Computed values

compound & symmetry & system & theory & remark & electron work function [eV] & expt. \\
\hline
SnBiSbTe4 & - & In substituting for Sn in a sheet, 1 in 4 & revPBE & doubtful & 4.73 & - \\
rhombohedral TiHfCN & R3m, no. 160 & (11-20) slab, 7.8-Å-thick slab & GGA-PBE & - & 3.27 & - \\
orthorhombic Ta2AsP & Imm2, no. 44 & (0 1 0) slab, 6.8-Å-thick slab & GGA-PBEsol & - & 4.83 & - \\
Sr2AuC & Cmcm & (001) surface, 5.0 Å film & GGA-PBEsol & - & 3.06 & - \\
breithauptite (NiSb) & P63/mmc & (11-20) surface, 7.8 Å film & GGA-PBEsol & - & 4.75 & - \\
C49 TiSi2 & Cmcm & (001) surface, 5.3 Å film & LDA & - & 4.67 & TiSi2 (Fddd): work function 3.95 eV \\
tetragonal TaRuCoAl & P4mm, no. 99 & (1 1 0) slab, 6.6-Å-thick slab & revPBE & - & 4.57 & - \\
trigonal ZrSeTe & P3m1, no. 156 & 2D sheet, 5 layers thick & PBE+SOC & doubtful & 4.86 & - \\
trigonal Co2Cu & P-3m1, no. 164 & (10-10) slab, 8.5-Å-thick slab & GGA-PBEsol & - & 4.60 & - \\
L12 Ni3Fe & - & (1 1 1) slab, 8.1-Å-thick slab & GGA-PBEsol & - & 5.16 & - \\
orthorhombic Sn2Si3CGe4 & Imm2, no. 44 & (0 1 0) slab, 4.0-Å-thick slab & GGA-PBE & - & 4.35 & - \\
B11 TiCu & - & (0 0 1) slab, 17.8-Å-thick slab & GGA-PBE & - & 4.15 & - \\